According to HSE06, YScIrZn in F-43m has an E_f of -0.71 eV per atom.
According to PBEsol, HgInNO in Pmc2_1, #26 (remark: without LO-TO splitting) has a top zone-centre optical mode of 545 1/cm.
At the PBEsol level, MgCu2SiTe3Se in Cm, #8 shows a cell volume per atom of 25.7 A^3/atom.
According to MACE-MPA-0 (machine-learned potential), delafossite ScCuO2 in R-3m, #166 (+0.5% biaxial strain in the (11-20) plane) has an energy relative to the unstrained structure of 0.594 meV per atom and a direction-averaged in-plane stress σip (positive for tension) of 1.443 GPa.
At the HSEsol level, Ba2AuCu in R3m shows a bulk modulus of 19 GPa.
At the r2SCAN level, tantalum(V) oxide (Ta2O5) in C2/m, #12 (-2% biaxial strain in the (100) plane) shows a lowest optical phonon frequency at Γ (imaginary shown as negative) of 62.69 1/cm, a mean clamped-ion dielectric constant of 3.591 and a static refractive index n(0) averaged over directions of 1.895. Measurements on unstrained Ta2O5 (phase not stated) find an electronic permittivity of 4.8 and a refractive index of 2.28 (at 400 nm).
According to HSE06, BaCu2 in P6/mmm, #191 has a density of states within about 0.2 eV of the Fermi energy of 0.421 states/eV per atom, a mean Fermi speed of 5.134 10⁵ m/s, a Voigt–Reuss–Hill shear modulus of 18.06 GPa, an E_Hill of 46.19 GPa, a C11 of 61.54 GPa and a C12 of 25.44 GPa.
According to r2SCAN, CsRbH4N2 in Pm, #6 has an a-axis lattice constant of 5.000 angstrom, a lattice parameter b of 4.100 angstrom, a c of 6.576 angstrom, a density of 3.124 g cm⁻³, an average nearest-neighbor distance of 1.515 angstrom and a cell angle beta (conventional cell) of 99.15 deg.
According to PET-OMAD-S (machine-learned potential), Ru3IrGa4 in Im-3m, #229 has a Voigt–Reuss–Hill shear modulus of 90.11 GPa, an E_Hill of 236.7 GPa, a max. Γ phonon freq. (computed cell) of 257.4 1/cm, a mixing enthalpy with respect to Pm-3m IrGa and Pm-3m RuGa of -33.98 meV per atom, a Poisson's ratio νH in the Hill approximation of 0.313 and a longitudinal wave speed cL in a polycrystal of 5.258 km s⁻¹.
According to r2SCAN, 15R-zinc(II) sulfide (+3% biaxial strain in the (0001) plane) (remark: doubtful: a label or description may not fit the structure that was computed) has a Tr(κL)/3 at 300 K of 20.83 W/mK, a lattice thermal conductivity κ⊥ (normal to c) at 300 K of 21.15 W/mK, a κL along the c axis at 300 K of 20.18 W/mK and a mean κ_lat of the monoisotopic crystal at T = 300 K of 21.83 W/mK. Experiment gives ZnS (cubic, F-43m) a thermal conductivity of 27 W/(m K) (single crystal, undoped). Experiment gives unstrained ZnS (phase not stated) a thermal conductivity of 27 W/(m K) (grade ZnS(m)). Experiment gives unstrained ZnS (wurtzite, P63mc) a thermal conductivity of 27 W/(m K) (in the basal plane).
At the PET-MAD-S 1.6 (machine-learned potential) level, SrCuGaN in P4/nmm, #129 shows a Voigt–Reuss–Hill shear modulus of 33.80 GPa, an E_Hill of 89.10 GPa, a C11 of 121.1 GPa, a C12 of 49.47 GPa, a C13 of 66.02 GPa and a C33 of 135.1 GPa.
According to AM05, SrPbBr4 in P4/mmm, #123 has a cell volume per atom of 33.0 A^3/atom.